Simulation summary

At the OFR2 level, a Cl-on-O substitution (next to 2 Bi and 2 In) in BiIn2O5 in C2/c (1 in every 20 substituted) (remark: doubtful: the average over energy may be far from the value at the Fermi level itself, and can even change the other way) shows a density of states within about 0.4 eV of the Fermi energy of 0.197 states/eV per atom. At the HSE06 level, Ag substituting for Ti in B2 TiRu in Pm-3m (1 in 16) (remark: doubtful: it includes the strain energy of another functional's geometry) shows an energy of substitution of 3.43 eV.